{"formula": "cubic yttrium sesquioxide", "case": "substitutional bismuth impurity at the yttrium site, energetically preferred configuration in each charge state", "xc": "DFT (r2SCAN)", "remark": "not checked against measurements", "(0/+2) CTL above the VBM [eV]": 1.09, "pressure coefficient of the (+2/0) transition level relative to the valence band maximum [meV/GPa]": 22, "rate of change with pressure of E_C − E_T for the (+2/0) level [meV/GPa]": 5}
{"formula": "GaAlSb2", "sg": "P-4m2", "case": "Ni on Al's site, an ordered alloy", "xc": "hybrid DFT (HSE06)", "remark": "spin-orbit coupling matters here, and is left out; may be too deep; less sure for a partly filled d or f shell; a charge may not be stable; this method missed its lab check", "(-2/-1) CTL above the VBM [eV]": 0.85, "(-2/-1) CTL below the CBM [eV]": 0.24}
{"formula": "calcium difluoride (CaF2)", "sg": "Fm-3m", "case": "palladium in an interstitial position", "xc": "G0W0 from r2SCAN + r2SCAN relaxation energies", "remark": "a lower state may be missing; less sure for a partly filled d or f shell; the host's gap may be too narrow; not converged with the cell's size; not checked against measurements", "(0/+1) CTL above the VBM [eV]": 6.91, "(-2/0) CTL above the VBM [eV]": 9.21}
{"formula": "Si_Se in free-standing monolayer 1T-SnSe2", "xc": "r2SCAN+rVV10", "remark": "one charge is never the lowest in HSE06 (negative U); such values missed their lab check", "(-2/-1) CTL above the VBM [eV]": 1.80, "(-2/-1) CTL below the CBM [eV]": -0.70, "CTL (-1/-2) w.r.t. vacuum [eV]": -4.53}